HSE06 run on Zn₄SeS₃ (space group No. 215), Fe incorporated on the Zn sublattice, ordered phase of the alloy (remark: this method missed its lab check on levels) finished: emission linewidth at 300 K for electron capture by the +1 charge state = 0.33 eV